r2SCAN gives SrY3 (space group #187) a μ0M of 0.009 T and an electron spin polarisation at εF of -35 %.
r2SCAN predicts that ScFe4B4 (space group #11) has a μ0M of 0.48 T and an electron spin polarisation at εF of -33 %.
r2SCAN+rVV10 predicts that Rb3GdAs2S8 (space group #15) has a μ0M of 0.20 T.
r2SCAN+U gives LiTlNpF6 (space group P-31c) a μ0M of 0.21 T.